HSE gives the point defect B_Hf in m-hafnium(IV) oxide (ground-state configuration in each charge state) (remark: the supercell may bias an open shell's anisotropy; not checked against measurements) a slope of the defect formation energy versus biaxial strain in the (001) plane (tensile positive) for charge state 0 of 7 meV/% and a dE_f/dε (uniaxial stress ∥ [100], tensile ε > 0, q = 0) of -22 meV/%.

r²SCAN+rVV10 predicts that the reaction Cl* + H* → HCl(g) (recombinative desorption) at the two atoms of one dimer (Ge-Cl and Ge-H) on Ge(001)-(2×1):Cl surface, apart from the reacting sites (periodic surface cell, 2.56 nm²) has a change in activation barrier due to zero-point energy of -0.08 eV and a change in zero-point energy on reaction to the separated products of -0.06 eV.

HSE06 on r²SCAN geometries gives an O atom (bonded to 2 In and 1 Ga; 2.52 Å from the defect) at an O vacancy holding one H (charge -1; as H on metal; the missing O was bonded to 1 In and 2 Ga; nearest metals Ga at 1.7 Å, Ga at 1.9 Å, In at 2.0 Å, In at 3.2 Å and Ga at 3.2 Å) in amorphous indium-gallium oxide (3:1 In:Ga) (remark: such values missed their lab check; a learned potential made the glass; it may ionize in a larger cell; metals trap two of the electrons, and in HSE06 such forms are almost never as stable as charge +1) a ¹⁷O quadrupole coupling constant (C_Q) of 5.43 MHz.

r²SCAN predicts that a H_i-Li_Zn pair in indium gallium zinc oxide (P2/m) (Ga and Zn ordered in rows, charge 0, C1 symmetry, atom: the defect's H, with 1 O and 1 Li as neighbours) has an on-site force constant along the stiffest axis (all other atoms fixed) of 32.1 eV/Å², an intermediate principal value of the onsite force-constant tensor Φii (all other atoms clamped) of 5.29 eV/Å², an on-site force constant along the softest direction (all other atoms fixed) of 3.82 eV/Å² and an EZP(H) − EZP(D) in the harmonic approximation of 91 meV.

r²SCAN+rVV10//rev-vdW-DF2 gives Pd5Al3 (Pbam) (remark: counts from a falsely ferromagnetic state of an element) a heat of formation of -0.85 eV atom⁻¹.

ωB97X-D3(BJ) predicts that the gas-phase oxidative addition Ir(MeCp) + H2O → IrH(MeCp)(OH) has an O···H distance for the cleaved bond in the product of 2.43 Å, an O-H Mayer BO (cleaved bond, product) of 0.00, a r(Ir–O) for the bond formed in the product of 1.92 Å, a Mayer bond order (MBO) of the newly formed Ir–O bond in the product of 1.00, a r(Ir–H) for the bond formed in the product of 1.61 Å and a Mayer bond order (MBO) of the newly formed Ir–H bond in the product of 0.95.

r²SCAN predicts that an O atom (bonded to 1 In and 3 Zn; 2.74 Å from the defect) at an O vacancy holding two H (charge 0; as two H on metals; the missing O was bonded to 1 In and 2 Zn; nearest metals Zn at 2.2 Å, In at 2.2 Å, Zn at 2.4 Å, In at 2.9 Å and Zn at 3.2 Å) in amorphous 2:1:3 indium-gallium-zinc oxide (remark: not checked against measurements; a learned potential made the glass; with the core hole its sign may differ) has an initial-state O 1s core-level binding energy shift relative to the O average in the defect-free film of -0.14 eV and a ΔEB(O 1s, initial state) with respect to the same site in the defect-free cell of -0.05 eV.

r²SCAN + SOC + Boltzmann transport with a constant mean free path predicts that Ba7Al4Ge9 (Fmm2) (at the r2SCAN equilibrium geometry, lattice constants ordered c < a < b) (remark: the same calculation in r2SCAN missed its lab check; so anisotropic that a polycrystal's value can lie far from the mean) has an ordinary low-field Hall coefficient RH for B ∥ a at 295 K (negative for electrons) of 12.3 ×10⁻¹⁰ m³/C, an ordinary low-field Hall coefficient RH for B ∥ b at 295 K (negative for electrons) of 2.86 ×10⁻¹⁰ m³/C, a low-field ordinary Hall coefficient RH at 295 K for B ∥ c of -30.5 ×10⁻¹⁰ m³/C and an ordinary Hall effect (OHE) coefficient averaged over orientations at 295 K (weak field, negative for electrons) of -5.11 ×10⁻¹⁰ m³/C.

HSE predicts that a vacancy of S in free-standing monolayer MoS2 (2H) under 2% biaxial compression (remark: not checked against measurements) has a q = 0 formation energy w.r.t. α-S of 2.55 eV, a formation energy of the neutral defect under Mo-rich conditions of 1.11 eV and a formation energy of the neutral defect under S-rich conditions of 2.55 eV.

PBE0-D3(BJ)//ωB97X-D3(BJ) gives the polar dissociation of an isolated RuCl(CO)3 molecule to Ru(CO)3⁺ and Cl⁻ by electron impact (remark: not checked against measurements) a thermodynamic threshold (T = 0 K) of 7.46 eV.

optB88-vdW//rev-vdW-DF2 gives the reaction Al(C2H5)2Cl* → Al(C2H5)2* + Cl* on Al-terminated θ-CuAl2(001) (remark: this method puts whole depositions too far uphill) a surface reaction energy ΔE, each adsorbate in its own cell of 0.37 eV.

DFT-LDA gives m-phase HfO2 (P21/c), Al dopant at 6.25% of cation sites, O vacancies at 1.56% (charge-compensating) and 3.12% (uncompensated) of O sites (zero external stress, random alloy modelled by one Hf30Al2O61 SQS) (remark: not checked against measurements) a mean static relative permittivity at constant strain of 17.3, a mean high-frequency relative permittivity of 5.29, a smallest principal static relative permittivity, strain-clamped of 14.3, a second-largest principal static permittivity at constant strain of 17.8 and a maximum principal value of the clamped static dielectric tensor (constant strain) of 19.8.

CCSD(T)//ωB97X-D3(BJ) gives the gas-phase electron-impact dissociative ionization e + COBr2 → COBr⁺ + Br + 2e (remark: not checked against measurements) a thermodynamic threshold (T = 0 K) of 10.62 eV.

r²SCAN-D4//PBE0-D3(BJ) predicts that gaseous TaI (remark: spin-orbit coupling is treated only roughly; a ground state's spin is unsure) has an energy of the quintet relative to the triplet of -12.0 kJ/mol and an energy of the broken-symmetry singlet relative to the triplet of 22.4 kJ/mol.

HSE06 on r²SCAN geometries gives an O atom (bonded to 2 In, 1 Ga and 1 Zn at 1.88 to 2.37 Å) in amorphous 2:1:2 indium-gallium-zinc oxide (undefected host, quenched structure no. 4) (remark: such values missed their lab check; a learned potential made the glass) a ¹⁷O quadrupole coupling constant (C_Q) of 2.42 MHz.

PBEsol on r²SCAN+rVV10 geometries gives a free-standing (110) film of 8 cation layers cut from polar orthorhombic (Pca21) Hf0.5Zr0.5O2 (polar axis c, Hf and Zr in alternate planes, with 3 × (O replaced by NH) on each face per 37 Å² cell) (remark: not checked against measurements) a surface energy σ (mean of both faces, relative to the crystal and free NH3 and H2O at 0 K) of 2.88 J/m², a relative energy ΔE with the bulk m-phase (P21/c) and isolated NH3 and H2O at 0 K as reference states of 881.4 meV per cation, a relative energy of the parent bulk polymorph, referenced to bulk monoclinic P21/c of 55.8 meV per cation and an energy per O-to-NH exchange on the clean film by reaction with NH3 and loss of H2O (products minus reactants) of 0.983 eV.

r²SCAN gives an O atom (bonded to 1 In and 4 Zn; 3.81 Å from the defect) at an O vacancy holding two H (charge +2; as one H on metal and a hydroxyl; the missing O was bonded to 3 In and 1 Zn; nearest metals Zn at 1.9 Å, In at 2.2 Å, In at 2.2 Å, In at 2.7 Å and Zn at 3.3 Å) in amorphous indium-zinc oxide (1:1 In:Zn) (remark: not checked against measurements; a learned potential made the glass; the structure isn't a minimum in HSE06; without the cell's charged background, about 0.2 eV higher per unit of positive charge; with the core hole its sign may differ) an initial-state O 1s core-level binding energy shift relative to the O average in the defect-free film of -0.13 eV and a ΔEB(O 1s, initial state) with respect to the same site in the defect-free cell of 0.24 eV.

r²SCAN + a Boltzmann size-effect model predicts that half-Heusler MgCuSn (Fuchs–Sondheimer p = 0, no grain-boundary scattering, averaged over orientations) (remark: not checked against measurements; its bulk resistivity comes from a calculation that missed its lab check) has a ρ(295 K) of a square wire, w = h = 5 nm of 26.4 μΩ·cm, a ρ(295 K) of a square wire, w = h = 10 nm of 16.1 μΩ·cm, a ρ(295 K) of a square wire, w = h = 20 nm of 10.8 μΩ·cm and a ρ(295 K) of a square wire, w = h = 50 nm of 7.67 μΩ·cm.

r²SCAN ΔSCF predicts that a V_Si-P_Si pair in beta-trisilicon tetranitride (charge -3, atom: N with 1 P at 1.50 Å and 1 Si at 1.64 Å, 1.5 Å from the defect) (remark: such values missed their lab check) has a N 1s binding energy shift with respect to the corresponding site in the pristine bulk of -2.62 eV, a N 1s core-level binding energy shift relative to the average over N sites in the perfect crystal of -2.92 eV, an initial-state term of ΔEB(N 1s) (defective minus perfect crystal, same site) of -2.61 eV and a final-state relaxation contribution to the N 1s BE shift from the perfect-lattice value at the same site of -0.01 eV.

HSE gives an adatom of O on free-standing monolayer ZrNCl (β) (remark: the same atoms are lower as another defect; one charge is never the lowest in HSE06 (negative U); such values missed their lab check) an acceptor ionization energy (0/-) of 2.83 eV, an Ec − ε(0/-) of 0.06 eV and a position of the 0/-1 defect transition level relative to E_vac of -4.60 eV.

r²SCAN gives an O atom (of a hydroxyl; neighbours Zn at 1.97 Å (which has 5 O), In at 2.31 Å (5 O), In at 2.34 Å (5 O); H at 0.998 Å; 1.0 Å from the defect) at interstitial H (charge +1; as a hydroxyl; nearest metals Zn at 2.3 Å, Zn at 2.3 Å, In at 2.6 Å, In at 2.9 Å and In at 3.0 Å) in amorphous In-Ga-Zn oxide (In:Ga:Zn = 3:1:2) (remark: not checked against measurements; a learned potential made the glass; without the cell's charged background, about 0.2 eV higher per unit of positive charge; with the core hole its sign may differ) an initial-state O 1s core-level binding energy shift relative to the O average in the defect-free film of 0.92 eV and a ΔEB(O 1s, initial state) with respect to the same site in the defect-free cell of 1.04 eV.

ωB97M-V//r²SCAN+rVV10 predicts that SiHMe3 adsorbed on Si0.5Ge0.5(100)-(2×1), with one Cl on each dimer atom (coverage 0.82 per nm², intact) (remark: not checked against measurements; one random arrangement of the alloy) has an adsorption energy E_ads (negative = exothermic) of -0.30 eV.

r²SCAN+rVV10 on rev-vdW-DF2 geometries gives an ordered monolayer of the carboxylic acid C9H18O2 (R-COOH → RCOO* + ½ H2, R = octyl) on bare Ru(0001) (4.54 molecules per nm², 2 per cell) (remark: this kind of calculation missed its lab check; such changes were mostly too negative) a work function difference (coated minus uncoated) of -1.51 eV.

transition-state theory on HSE06-D3(BJ)//r²SCAN+rVV10 gives the reaction O-H* + CoCp2 → O-Co(C5H5)* + CpH (CoCp2 = bis(cyclopentadienyl)cobalt) on amorphous Al2O3 film surface with an areal OH density of 7.2/nm² (at a gas pressure of 10 Pa, in a 1.11 nm² simulation cell) (remark: r2SCAN+rVV10 missed its lab check on sticking probabilities; a spin crossing wasn't calculated; its electronic state is in doubt; one patch of a glass that a learned potential made; the slab has a lower form) an Arrhenius parameter Ea for the rate constant from the adsorbed state at 250 °C of 1.28 eV, a lg(k/s⁻¹) for the reaction starting from the adsorbed state, 250 °C of 0.3, a log kb (base 10, backward reaction, s⁻¹) at 250 °C of 12.2 and a log10 of the reactive sticking coefficient at 250 °C of -8.7.